Computed values

2H-WSe$_{2}$ (space group P63/mmc) doped with 2.0×10²¹ cm⁻³ antimony occupying 6.25% of the selenium sites (bulk layered crystal, periodic array of neutral dopants, at the undoped r2SCAN+rVV10 lattice, no spin-orbit coupling) was studied in LAK on r2SCAN+rVV10 geometries (remark: not checked against measurements), where its total magnetic moment per dopant equals 0.80 Bohr magnetons, its local magnetization on Sb equals 0.11 Bohr magnetons and its spin moment on the atoms adjacent to Sb equals 0.25 Bohr magnetons.

ZnO:V (P63mc, [V] = 2.6×10²¹ cm⁻³, 6.25% of Zn sites) (periodic array of neutral dopants, at the undoped r2SCAN lattice, no spin-orbit coupling) was studied in TASK on r2SCAN geometries (remark: not checked against measurements; dopant states pin the Fermi level, so the carrier count is an estimate), where its total magnetic moment per dopant equals 2.27 Bohr magnetons, its local magnetization on V equals 2.10 Bohr magnetons and its spin moment on the atoms adjacent to V equals -0.12 Bohr magnetons.

Within r2SCAN, GaAs:Zr (F-43m, [Zr] = 1.4×10²¹ cm⁻³, 6.25% of the Ga sublattice) (periodic array of neutral dopants, at the undoped r2SCAN lattice, no spin-orbit coupling) (remark: not checked against measurements) is found to have a total magnetic moment per dopant of 1 Bohr magnetons, a local magnetization on Zr of 0.50 Bohr magnetons and a spin moment on the atoms adjacent to Zr of -0.04 Bohr magnetons.

F-doped 2H-WSe$_{2}$ (P63/mmc) with 2.08% of Se sites substituted (6.7×10²⁰ cm⁻³) (bulk layered crystal, periodic array of neutral dopants, at the undoped r2SCAN+rVV10 lattice, site symmetry m, no spin-orbit coupling) was studied in LAK on r2SCAN+rVV10 geometries (remark: not checked against measurements; another form is close in energy, and other methods may prefer it), where its total magnetic moment per dopant equals 1 Bohr magnetons, its local magnetization on F equals 0.05 Bohr magnetons and its spin moment on the atoms adjacent to F equals 0.83 Bohr magnetons.

Within TASK on r2SCAN geometries, AlN:C (P63mc, [C] = 1.3×10²¹ cm⁻³, 2.78% of Al sites) (periodic array of neutral dopants, at the undoped r2SCAN lattice, site symmetry m, no spin-orbit coupling) (remark: not checked against measurements) is found to have a total magnetic moment per dopant of 1 Bohr magnetons, a local magnetization on C of 0.49 Bohr magnetons and a spin moment on the atoms adjacent to C of -0.01 Bohr magnetons.

Within TASK on r2SCAN geometries, thallium-doped R3m InGaZnO$_{4}$ with a dopant concentration of 1.4×10²¹ cm⁻³ (11.1% of the zinc sites) (crystal with Ga and Zn in separate layers, periodic array of neutral dopants, at the undoped r2SCAN lattice, no spin-orbit coupling) (remark: not checked against measurements; its carriers are neither clearly free nor bound) is found to have a total magnetic moment per dopant of 0.81 Bohr magnetons, a local magnetization on Tl of 0.24 Bohr magnetons and a spin moment on the atoms adjacent to Tl of 0.29 Bohr magnetons.

Within TASK on r2SCAN geometries, Sb-doped MgZnO$_{2}$ (Pmc2₁), 12.5% Sb_Mg, 2.6×10²¹ cm⁻³ (ordered alloy, periodic array of neutral dopants, at the undoped r2SCAN lattice, site symmetry m, no spin-orbit coupling) (remark: not checked against measurements; the host is distorted throughout the cell; another form is close in energy, and other methods may prefer it) is found to have a total magnetic moment per dopant of 1 Bohr magnetons, a local magnetization on Sb of 0.43 Bohr magnetons and a spin moment on the atoms adjacent to Sb of 0.20 Bohr magnetons.

CdTe (F-43m) with In on 6.25% of the Cd sites (9.0×10²⁰ cm⁻³) (periodic array of neutral dopants, at the undoped r2SCAN+rVV10 lattice, no spin-orbit coupling) was studied in LAK on r2SCAN geometries (remark: not checked against measurements; its carriers are neither clearly free nor bound), where its total magnetic moment per dopant equals 0.92 Bohr magnetons, its local magnetization on In equals 0.21 Bohr magnetons and its spin moment on the atoms adjacent to In equals 0.37 Bohr magnetons.

Within LAK on r2SCAN geometries, W-doped MgZnO$_{2}$ (Pmc2₁), 12.5% W_Mg, 2.6×10²¹ cm⁻³ (ordered alloy, periodic array of neutral dopants, at the undoped r2SCAN lattice, no spin-orbit coupling) (remark: not checked against measurements; the host is distorted throughout the cell) is found to have a total magnetic moment per dopant of 2 Bohr magnetons, a local magnetization on W of 1.38 Bohr magnetons and a spin moment on the atoms adjacent to W of 0.23 Bohr magnetons.

Within LAK on r2SCAN geometries, the F-43m InP host with lead incorporated at 3.12% of the indium lattice positions (6.1×10²⁰ cm⁻³) (periodic array of neutral dopants, at the undoped r2SCAN+rVV10 lattice, no spin-orbit coupling) (remark: not checked against measurements; its carriers are neither clearly free nor bound) is found to have a total magnetic moment per dopant of 0.99 Bohr magnetons, a local magnetization on Pb of 0.16 Bohr magnetons and a spin moment on the atoms adjacent to Pb of 0.47 Bohr magnetons.

rutile GeO$_{2}$ (P42/mnm) doped with Ta on 2.08% of the Ge sites (7.5×10²⁰ cm⁻³) (periodic array of neutral dopants, at the undoped r2SCAN lattice, no spin-orbit coupling) was studied in LAK on r2SCAN geometries (remark: not checked against measurements; dopant states pin the Fermi level, so the carrier count is an estimate), where its total magnetic moment per dopant equals 0.93 Bohr magnetons, its local magnetization on Ta equals 0.65 Bohr magnetons and its spin moment on the atoms adjacent to Ta equals -0.05 Bohr magnetons.

Within LAK on r2SCAN geometries, the F-43m GaAs host with titanium incorporated at 3.12% of the gallium lattice positions (6.9×10²⁰ cm⁻³) (periodic array of neutral dopants, at the undoped r2SCAN lattice, site symmetry -42m, no spin-orbit coupling) (remark: not checked against measurements; another form is close in energy, and other methods may prefer it) is found to have a total magnetic moment per dopant of 1 Bohr magnetons, a local magnetization on Ti of 0.84 Bohr magnetons and a spin moment on the atoms adjacent to Ti of -0.08 Bohr magnetons.

4H-SiC (P63mc) with Tl on 6.25% of the Si sites (3.0×10²¹ cm⁻³) (periodic array of neutral dopants, site beside 4 C (hexagonal), at the undoped r2SCAN lattice, site symmetry 3m, no spin-orbit coupling) was studied in TASK on r2SCAN geometries (remark: not checked against measurements; another form is close in energy, and other methods may prefer it; its carriers are neither clearly free nor bound), where its total magnetic moment per dopant equals 0.47 Bohr magnetons, its local magnetization on Tl equals 0.05 Bohr magnetons and its spin moment on the atoms adjacent to Tl equals 0.25 Bohr magnetons.

the F-43m GaAs host with lead incorporated at 3.12% of the gallium lattice positions (6.9×10²⁰ cm⁻³) (periodic array of neutral dopants, at the undoped r2SCAN lattice, no spin-orbit coupling) was studied in TASK on r2SCAN geometries (remark: not checked against measurements), where its total magnetic moment per dopant equals 0.85 Bohr magnetons, its local magnetization on Pb equals 0.13 Bohr magnetons and its spin moment on the atoms adjacent to Pb equals 0.35 Bohr magnetons.

Within HSE06 on r2SCAN+rVV10 geometries, HfS2 (P-3m1) with P on 2.08% of the S sites (6.2×10²⁰ cm⁻³) (bulk layered crystal, periodic array of neutral dopants, at the undoped r2SCAN+rVV10 lattice, no spin-orbit coupling) (remark: not checked against measurements) is found to have a total magnetic moment per dopant of 1 Bohr magnetons, a local magnetization on P of 0.33 Bohr magnetons and a spin moment on the atoms adjacent to P of 0.04 Bohr magnetons.

Within TASK on r2SCAN+rVV10 geometries, 2H-WSe2 (P63/mmc) with Sn on 4.17% of the W sites (6.7×10²⁰ cm⁻³) (bulk layered crystal, periodic array of neutral dopants, at the undoped r2SCAN+rVV10 lattice, site symmetry -6m2, no spin-orbit coupling) (remark: not checked against measurements; another form is close in energy, and other methods may prefer it) is found to have a total magnetic moment per dopant of 2 Bohr magnetons, a local magnetization on Sn of 0.01 Bohr magnetons and a spin moment on the atoms adjacent to Sn of 0.00 Bohr magnetons.